transition-state theory on PBEsol with r2SCAN+rVV10's prefactor run on single ruthenium adatom on the (111) surface of copper with quarter-monolayer iodine coverage (remark: not checked against measurements; the adatom is metastable, as it's lower once it enters or rearranges the surface; functionals disagree on its spin; the added element's arrangement is assumed) finished: single-path hopping rate in the most favorable direction at 25 °C = 8e+08 s⁻¹, single-path hopping rate in the most favorable direction at 100 °C = 4.3e+09 s⁻¹, single-path hopping rate in the most favorable direction at 250 °C = 2.9e+10 s⁻¹, single-path hopping rate in the most favorable direction at 400 °C = 8.5e+10 s⁻¹
harmonic transition-state theory on RPBE//rev-vdW-DF2 run on Al(C2H5)F* → Al(C2H5)* + F* on Al/Ni-terminated NiAl(110) finished: log10 kf(200 °C) in s⁻¹ = 6.6, log10 kf(300 °C) in s⁻¹ = 7.7, log10 kf(400 °C) in s⁻¹ = 8.5, log10 of the site-normalized backward rate constant in s⁻¹ at unit coverages, 300 °C = 12.7
LAK on r2SCAN geometries run on 3C-SiC (space group F-43m) doped with 1.8×10²¹ cm⁻³ Ga occupying 3.7% of the Si sites, periodic dopants in charge state q = 0, undoped lattice parameters from r2SCAN, w/o SOC (remark: not checked against measurements) finished: EV − EF (undoped host with the same number of holes in jellium) = 0.184 eV
CCSD(T)//ωB97X-D3(BJ) run on gaseous SnH2(NMe2), name: (dimethylamido)dihydridotin (remark: not checked against measurements) finished: ionisation energy (vertical) = 7.26 eV, IP_ad = 6.57 eV, EA_v = 1.26 eV, adiabatic electron affinity = 1.92 eV, first VDE of the corresponding monoanion = 2.61 eV
HSE06 on r2SCAN+rVV10 geometries run on 180° polarization domain wall on (11-20) in wurtzite-structure Al0.583Ga0.417N, armchair-type inversion domain boundary, one disorder realization with 240 sites (remark: not checked against measurements) finished: domain wall energy per unit area = 326 mJ/m², mean areal energy barrier for flat-wall motion over one step = 326 mJ/m²
optB88-vdW on rev-vdW-DF2 geometries run on pristine Ag(111), ordered monolayer of the thiol C8H18S (R-SH → RS* + ½ H2, R = octyl) (remark: not checked against measurements; without the metal adatoms that real thiolates bind; a small difference, which magnifies errors) finished: ΔE_rxn per additional molecule for a coverage change from 3.97 to 4.63 nm⁻² (exothermic if negative) = -1.8 eV, ΔE_rxn per additional molecule for a coverage change from 4.63 to 5.56 nm⁻² (exothermic if negative) = -1.3 eV
one-shot HSE06 on r2SCAN+rVV10 orbitals and geometries run on a free-standing (111) film of 2 cation layers cut from cubic (Fm-3m) ZrO2, bare, held to its symmetry (remark: not checked against measurements; keeps its phase only while its symmetry is held; the k-mesh can miss a band edge) finished: ionisation energy I (mean of top and bottom faces) = 7.96 eV, depth of the conduction band minimum below the vacuum level, averaged over both faces = 2.29 eV, theoretical band gap Eg (counting any surface states) = 5.7 eV
vdW-DF2 run on Ta(NtBu)(NEt2)3 adsorbed on bare TiN(100), coverage 0.56 per nm², intact (remark: the same calculation in r2SCAN+rVV10 missed its lab check) finished: ΔE_ads (negative means binding) = -0.39 eV